We ran rev-vdW-DF2 on the reaction Ni(dmap)2* → Ni(dmap)* + dmap* on Ni/Si-terminated NiSi(111) precovered with 7.8 Ni per nm² (1.54 nm² cell, dmap: 1-dimethylamino-2-propoxide) (remark: the barrier may be too high, as the path starts above the reactants' lowest state; DFT didn't follow the whole path) and found that its length of the breaking Ni-O bond in the transition state is 1.97 Å, its modulus of the imaginary harmonic frequency of the transition structure on a rigid slab is 53 1/cm, its q_ads(TS), net Bader charge is -0.66 e and its zero-point energy correction to the forward activation energy is -0.04 eV.